C_Si–H complex near the interface between SiO$_{2}$ and the polar faces of 4H-SiC, d = 1.4 Å into 4H-SiC, interface 2: SiO$_{2}$/C-face 4H-SiC(000-1) by HSE06 (remark: one site in one model; one charge is only metastable; includes a wider rearrangement of the stack; its depth differs with its charge; this method missed its lab check) => (+2/+1) charge transition level above the VBM of 4H-SiC -0.46 eV
C dangling bond (backed by three Si) with added OH near the interface of Al2O3 on 4H-SiC(0001), d = 1.0 Å into 4H-SiC, interface 2: Al$_{2}$O$_{3}$/C-face 4H-SiC(000-1) by HISS (remark: one site in one model; a metastable level in HSE06; a lower structure may be missing; includes a wider rearrangement of the stack; involves a charge that breaks a bond of the interface's own; the carrier is trapped on other atoms nearby; its depth differs with its charge; the same calculation in HSE06 missed its lab check) => (0/-2) charge transition level above the VBM of 4H-SiC 1.39 eV, (-1/-2) charge transition level above the VBM of 4H-SiC 0.36 eV